Calculated properties

1. missing oxygen atom in a low-density amorphous InGaZnO4 network of 4.75 g/cm³, sample #7, 168 atoms: DD-PBE0 + transition-state theory with r2SCAN prefactors (remark: a learned potential made the glass; not checked against measurements) Arrhenius activation energy of the defect diffusivity (q = +2, 100–400 °C) 1.65 eV, log10 of the diffusion pre-exponential factor D0 in cm²/s, charge state +2, 100 to 400 °C -3.2